{"formula": "bare (001) face of TiSi2 in the C54 structure versus a-SiO2 with an areal OH density of 4.1 nm⁻²", "case": "initial uptake of tetrakis(ethylmethylamido)hafnium with no inhibitor, precursor supplied at 10 Pa", "xc": "transition-state theory on r2SCAN+rVV10 (no better than guessing on published processes)", "remark": "this method missed its lab check on sticking probabilities; first steps on ideal surfaces, not a film's selectivity; one patch of a glass that a learned potential made; the slab has a lower form; this approach missed its lab check on selectivity; uptake on SiO2 may be too high; uptake on TiSi2(001) may be too high", "base-10 logarithm of the TiSi2(001)-to-SiO2 uptake rate ratio at 150 °C": 0.0, "base-10 logarithm of the TiSi2(001)-to-SiO2 uptake rate ratio at 250 °C": 0.0, "base-10 logarithm of the TiSi2(001)-to-SiO2 uptake rate ratio at 350 °C": 0.0}